Relaxed structures from a DFT study of Si on As's site next to a vacancy of As in GaAs (F-43m)

They can include metastable forms, forms that only their symmetry keeps from distorting, and reference structures, such as a clean host or a free molecule. Many lattices were held, and may come from another functional. Learned potentials proposed many of the starting structures, and made any amorphous part.

A supercell with the defect (30 As, 32 Ga and 1 Si atoms, charge +2), relaxed in r2SCAN:
63
Lattice="0 0 -11.3358 11.3362 0 0 0 -11.3362 0" pbc="T T T"
Ga 11.327 -11.322 -11.324
Ga 2.87 -8.531 -11.319
Ga 0.019 -5.651 -11.304
Ga 5.698 -5.689 -11.309
Ga 2.839 -2.85 -11.282
Ga 8.478 -2.823 -11.313
Ga 5.677 -0.002 -11.332
As 1.429 -9.927 -9.926
As 7.092 -9.916 -9.932
As 4.249 -7.09 -9.923
As 9.923 -7.084 -9.933
As 1.429 -4.27 -9.905
As 7.07 -4.233 -9.905
As 4.278 -1.42 -9.919
As 9.92 -1.415 -9.922
Ga 2.86 -11.328 -8.522
Ga 8.495 -11.332 -8.518
Ga 5.685 -8.492 -8.519
Ga 11.322 -8.526 -8.534
Ga 8.479 -5.684 -8.529
Ga 2.878 -5.638 -8.495
Ga 0.027 -2.823 -8.536
Ga 5.618 -2.864 -8.448
As 4.264 -9.905 -7.1
As 9.909 -9.918 -7.105
As 1.457 -7.124 -7.13
As 7.085 -7.083 -7.082
Si 4.259 -4.321 -7.101
As 9.896 -4.198 -7.119
As 1.394 -1.386 -7.095
As 7.079 -1.404 -7.112
Ga 11.049 -5.959 -5.981
Ga 3.14 -2.613 -5.974
Ga 0.007 -11.29 -5.689
Ga 5.69 -11.312 -5.691
Ga 2.836 -8.528 -5.664
Ga 8.486 -8.514 -5.7
Ga 5.667 -5.614 -5.711
Ga 8.45 -2.826 -5.677
As 1.427 -9.926 -4.259
As 7.097 -9.916 -4.258
As 4.307 -7.116 -4.293
As 7.088 -4.258 -4.262
As 9.899 -1.387 -4.309
As 9.905 -7.108 -4.218
As 4.27 -1.387 -4.233
Ga 0.021 -8.536 -2.851
Ga 8.47 -5.652 -2.851
Ga 5.702 -2.829 -2.862
Ga 2.845 -11.306 -2.845
Ga 8.489 -11.319 -2.823
Ga 5.695 -8.527 -2.815
Ga 11.045 -2.535 -2.551
Ga 3.149 -5.973 -2.545
As 4.267 -9.932 -1.417
As 9.927 -9.915 -1.423
As 1.389 -7.114 -1.39
As 7.1 -7.085 -1.42
As 9.901 -4.291 -1.394
As 4.288 -4.211 -1.395
As 1.472 -1.404 -1.393
As 7.087 -1.417 -1.419
Ga 8.507 -8.504 -0.006

A supercell with the defect (30 As, 32 Ga and 1 Si atoms, charge +2), relaxed in HSE06:
63
Lattice="0 0 -11.3358 11.3362 0 0 0 -11.3362 0" pbc="T T T"
Ga 11.329 -11.321 -11.323
Ga 2.87 -8.532 -11.318
Ga 0.017 -5.654 -11.303
Ga 5.699 -5.687 -11.307
Ga 2.838 -2.849 -11.283
Ga 8.478 -2.824 -11.314
Ga 5.675 -0.002 -11.332
As 1.43 -9.927 -9.927
As 7.091 -9.917 -9.93
As 4.249 -7.089 -9.924
As 9.921 -7.084 -9.932
As 1.426 -4.269 -9.909
As 7.071 -4.232 -9.907
As 4.277 -1.42 -9.919
As 9.919 -1.415 -9.923
Ga 2.86 -11.328 -8.523
Ga 8.497 -11.333 -8.515
Ga 5.683 -8.493 -8.517
Ga 11.325 -8.527 -8.536
Ga 8.477 -5.681 -8.53
Ga 2.878 -5.635 -8.5
Ga 5.623 -2.865 -8.45
Ga 0.027 -2.824 -8.538
As 4.263 -9.907 -7.099
As 9.911 -9.917 -7.105
As 1.459 -7.125 -7.134
As 7.086 -7.082 -7.083
Si 4.261 -4.321 -7.102
As 9.894 -4.196 -7.121
As 1.392 -1.383 -7.098
As 7.079 -1.404 -7.11
Ga 11.044 -5.965 -5.99
Ga 3.147 -2.605 -5.979
Ga 0.007 -11.29 -5.688
Ga 5.692 -11.312 -5.688
Ga 2.836 -8.529 -5.665
Ga 8.487 -8.513 -5.699
Ga 5.668 -5.619 -5.709
Ga 8.449 -2.83 -5.675
As 1.425 -9.925 -4.26
As 7.098 -9.915 -4.257
As 4.308 -7.121 -4.294
As 7.086 -4.26 -4.261
As 9.895 -1.385 -4.311
As 9.905 -7.107 -4.218
As 4.27 -1.384 -4.229
Ga 5.704 -2.83 -2.863
Ga 2.843 -11.303 -2.845
Ga 8.489 -11.319 -2.824
Ga 0.02 -8.536 -2.85
Ga 5.697 -8.528 -2.816
Ga 8.469 -5.654 -2.849
Ga 3.16 -5.983 -2.535
Ga 11.036 -2.525 -2.543
As 4.266 -9.93 -1.418
As 9.927 -9.915 -1.423
As 1.388 -7.116 -1.389
As 7.098 -7.086 -1.419
As 9.9 -4.292 -1.394
As 4.29 -4.21 -1.393
As 1.473 -1.4 -1.392
As 7.087 -1.416 -1.42
Ga 8.506 -8.505 -0.003

A supercell with the defect (30 As, 32 Ga and 1 Si atoms, charge +2), relaxed in PBEsol:
63
Lattice="0 0 -11.3358 11.3362 0 0 0 -11.3362 0" pbc="T T T"
Ga 11.328 -11.323 -11.325
Ga 2.871 -8.533 -11.319
Ga 0.02 -5.652 -11.302
Ga 5.697 -5.689 -11.308
Ga 2.838 -2.851 -11.28
Ga 8.479 -2.825 -11.314
Ga 5.676 -0.003 -11.333
As 1.431 -9.929 -9.925
As 7.09 -9.917 -9.931
As 4.249 -7.09 -9.923
As 9.921 -7.084 -9.934
As 1.429 -4.271 -9.903
As 7.067 -4.231 -9.905
As 4.279 -1.421 -9.917
As 9.918 -1.415 -9.923
Ga 2.862 -11.33 -8.519
Ga 8.496 -11.333 -8.518
Ga 5.685 -8.492 -8.518
Ga 11.322 -8.527 -8.536
Ga 8.479 -5.681 -8.529
Ga 2.878 -5.641 -8.499
Ga 0.028 -2.821 -8.538
Ga 5.618 -2.865 -8.447
As 4.265 -9.905 -7.099
As 9.906 -9.915 -7.108
As 1.46 -7.128 -7.136
As 7.085 -7.081 -7.083
Si 4.263 -4.326 -7.106
As 9.889 -4.191 -7.126
As 1.392 -1.382 -7.096
As 7.075 -1.402 -7.115
Ga 11.04 -5.963 -5.993
Ga 3.151 -2.607 -5.984
Ga 0.004 -11.286 -5.691
Ga 5.691 -11.311 -5.688
Ga 2.836 -8.529 -5.663
Ga 8.488 -8.51 -5.699
Ga 5.669 -5.618 -5.71
Ga 8.445 -2.826 -5.677
As 1.426 -9.927 -4.259
As 7.099 -9.914 -4.257
As 4.312 -7.121 -4.297
As 7.085 -4.26 -4.263
As 9.892 -1.381 -4.315
As 9.903 -7.11 -4.216
As 4.273 -1.383 -4.231
Ga 5.704 -2.829 -2.862
Ga 2.844 -11.304 -2.843
Ga 8.491 -11.32 -2.822
Ga 0.022 -8.536 -2.848
Ga 5.696 -8.527 -2.814
Ga 8.468 -5.653 -2.849
Ga 3.159 -5.981 -2.538
Ga 11.035 -2.526 -2.546
As 4.268 -9.932 -1.417
As 9.927 -9.915 -1.421
As 1.39 -7.118 -1.385
As 7.099 -7.086 -1.418
As 9.897 -4.294 -1.39
As 4.292 -4.208 -1.39
As 1.474 -1.402 -1.389
As 7.087 -1.417 -1.418
Ga 8.506 -8.505 -0.004

A supercell with the defect (30 As, 32 Ga and 1 Si atoms, charge +2), relaxed in RPBE:
63
Lattice="0 0 -11.3358 11.3362 0 0 0 -11.3362 0" pbc="T T T"
Ga 2.866 -8.53 -11.326
Ga 0.02 -5.654 -11.299
Ga 5.689 -5.682 -11.318
Ga 2.838 -2.851 -11.274
Ga 8.482 -2.829 -11.32
Ga 5.676 -0.003 -11.331
As 1.43 -9.931 -9.924
As 7.091 -9.914 -9.931
As 4.249 -7.091 -9.93
As 9.92 -7.084 -9.932
As 1.429 -4.273 -9.898
As 7.062 -4.229 -9.901
As 4.28 -1.423 -9.912
As 9.92 -1.414 -9.932
Ga 8.497 -11.333 -8.521
Ga 5.686 -8.487 -8.516
Ga 11.325 -8.519 -8.532
Ga 8.485 -5.676 -8.524
Ga 2.886 -5.642 -8.498
Ga 0.026 -2.816 -8.539
Ga 2.858 -0.004 -8.51
Ga 5.604 -2.872 -8.431
As 4.264 -9.905 -7.1
As 9.906 -9.911 -7.107
As 1.468 -7.119 -7.127
As 7.089 -7.076 -7.078
Si 4.249 -4.334 -7.092
As 9.899 -4.184 -7.116
As 1.387 -1.396 -7.08
As 7.072 -1.402 -7.116
Ga 11.083 -5.922 -5.956
Ga 3.111 -2.655 -5.943
Ga 0 -11.285 -5.691
Ga 5.684 -11.315 -5.688
Ga 2.835 -8.532 -5.663
Ga 8.497 -8.5 -5.693
Ga 5.668 -5.613 -5.712
Ga 8.443 -2.824 -5.678
As 1.427 -9.93 -4.257
As 7.1 -9.914 -4.258
As 4.301 -7.11 -4.305
As 7.087 -4.261 -4.261
As 9.902 -1.393 -4.318
As 9.92 -7.097 -4.21
As 4.263 -1.395 -4.231
Ga 5.706 -2.826 -2.864
Ga 2.846 -11.309 -2.843
Ga 8.497 -11.327 -2.825
Ga 0.023 -8.538 -2.848
Ga 5.689 -8.521 -2.82
Ga 8.471 -5.656 -2.848
Ga 3.12 -5.941 -2.578
Ga 11.075 -2.567 -2.583
As 4.267 -9.932 -1.418
As 9.929 -9.917 -1.424
As 1.384 -7.107 -1.395
As 7.095 -7.085 -1.42
As 9.908 -4.3 -1.397
As 4.279 -4.197 -1.404
As 1.482 -1.415 -1.398
As 7.088 -1.417 -1.418
Ga 11.333 -11.328 0
Ga 8.505 -8.504 -0.007
